Calculated properties

* a free-standing (001) film of 6 cation layers cut from polar orthorhombic (Pca21) Hf0.5Zr0.5O2, polar axis c, Hf and Zr in alternate planes, 1×2 cell, with 2 × (OH⁻ added on the positive face and H⁺ added on the negative face), doped with 1 Ge for Hf per 53 Å² cell, dopants in the outermost cation layer at the polarization's positive face: PBEsol on r²SCAN+rVV10 geometries (remark: the same calculation in r2SCAN+rVV10 missed its lab check) segregation energy from the film's middle (negative if favorable) -1.064 eV per Ge